diamond cubic elemental silicon, tantalum interstitial (Taᵢ), charge 0, spin 1/2, about C3v symmetry, nucleus: Si with 4 Si at 2.32 to 2.48 Å and 1 Ta at 2.46 Å, 2.46 Å from the atom with the most spin, mean of 3 alike | HSE06 (remark: sensitive to the k-mesh; the isotropic part lacks core polarization) | ²⁹Si A-tensor principal component of least magnitude: 5.87 MHz | median-magnitude eigenvalue of A(²⁹Si): 6.66 MHz | largest-magnitude principal value of the ²⁹Si hyperfine tensor: 7.20 MHz
low quartz (silicon dioxide), germanium-on-silicon substitution adjacent to a fluorine interstitial (Ge_{Si}–Fᵢ), charge 0, spin 1/2, about C1 symmetry, nucleus: Si with 4 O at 1.60 to 1.63 Å, 2.93 Å from the atom with the most spin | HSE06 (remark: HSE06, which gave the structure, may spread the hole too far; the isotropic part lacks core polarization) | ²⁹Si A-tensor principal component of least magnitude: -0.34 MHz | median-magnitude eigenvalue of A(²⁹Si): 1.37 MHz | largest-magnitude principal value of the ²⁹Si hyperfine tensor: 1.58 MHz
4H-carborundum, vacancy on the carbon sublattice (V_{C}), 4H polytype, charge -1, spin 1/2, on the quasi-cubic site of C, about Cs symmetry, nucleus: Si with 4 C at 1.88 to 1.90 Å, 3.11 Å from the atom with the most spin, mean of 2 alike | HSE06 (remark: the isotropic part lacks core polarization) | ²⁹Si A-tensor principal component of least magnitude: -23.2 MHz | median-magnitude eigenvalue of A(²⁹Si): -24.1 MHz | largest-magnitude principal value of the ²⁹Si hyperfine tensor: -30.9 MHz
beta-Si3N4 (P63/m), Fe on Si's site, charge 0, spin 2, about Cs symmetry, nucleus: Si with 4 N at 1.71 to 1.74 Å, 3.08 Å from the atom with the most spin, mean of 6 alike | HSE06 (remark: the ground state is unsure; the isotropic part lacks core polarization) | ²⁹Si A-tensor principal component of least magnitude: -2.71 MHz | median-magnitude eigenvalue of A(²⁹Si): -3.16 MHz | largest-magnitude principal value of the ²⁹Si hyperfine tensor: -4.92 MHz